Computed values

BiO(IO3) (P21/c, no. 14) was studied in r2SCAN+rVV10, where its lowest zone-centre optical mode frequency equals 50 cm⁻¹, its maximum zone-center phonon frequency with LO-TO splitting equals 786 cm⁻¹ and its smallest principal static dielectric constant equals 18.42.